Simulation summary

With r²SCAN, against HSE06's band edges, we obtain for the Cu_Zn defect in ZnAlAsS [Pmn2₁] an ionisation energy EA of the copper acceptor measured from the valence-band edge of 0.62 eV and a depth of the deepest CTL from the closest band edge of 0.62 eV.